Simulation summary

* Li4WO5 (P-1), vacant W site (Va_W): DFT-HSE06 transition level above valence band (-1/-2) 2.90 eV, transition level below conduction band (-1/-2) 2.16 eV, transition level above valence band (-2/-5) 3.69 eV, transition level below conduction band (-2/-5) 1.37 eV, transition level above valence band (-5/-6) 4.17 eV, transition level below conduction band (-5/-6) 0.89 eV
* Bi3GaS6 (Cmc21), Sn on Bi's site, site 8b at 0.19 0.4 0.07: DFT-HSE06 transition level above valence band (+1/-1) 1.10 eV, transition level below conduction band (+1/-1) 1.04 eV